DFT results

the gas-phase ligand exchange Al(CH3CH(CH3)O)(CH3)2 + Zn(C2H5)2 → Al(CH3CH(CH3)O)(C2H5)(CH3) + Zn(C2H5)(CH3) by r²SCAN-D4//ωB97X-D3(BJ) (remark: not checked against measurements) → molar reaction enthalpy ΔrH at T = 298 K -0.9 kJ/mol
surface-hydroxylated (0001) α-Al₂O₃ (areal density of bridging OH = 15.3 nm⁻²), C atom (bonded to 3 H and Al; one of 2 alike) of intact adsorbed AlMe2F, adsorbed at an areal density of 0.73/nm² by r²SCAN ΔSCF on r²SCAN+rVV10 geometries (remark: its lab check passed, but had no case like this) → C 1s binding energy (referenced to the vacuum level of the adsorbate-free surface, calibrated to one measured line) 287.65 eV
clean Si(100)-p(2×2) surface with asymmetric dimers, N atom (bonded to 2 C and Si, and to Si of the surface) of intact adsorbed SiH3(NEt2), adsorbed at an areal density of 0.85/nm² by r²SCAN ΔSCF on r²SCAN+rVV10 geometries (remark: its lab check passed, but had no case like this; at best metastable, as a reacted form is lower) → N 1s binding energy (referenced to the vacuum level of the adsorbate-free surface, calibrated to one measured line) 404.91 eV
polar Pca2₁ phase of ZrO₂ with 12.5 cat.% La and compensating vacancies on 3.12% of O sites, (111) film, 0% biaxial strain, one Zr₂₈La₄O₆₂ SQS by r2SCAN (remark: not checked against measurements; the polar phase is strongly distorted) → lattice constant a 5.292 Å, lattice parameter b 5.154 Å, lattice constant c 5.213 Å